First-principles data

Formula  Space group  Functional  Remark  Enthalpy of formation [eV per atom]
Co1 Hf3 Ta1 Zr1  Imm2, no. 44  GAM  doubtful: it includes the strain energy of another functional's geometry  0.04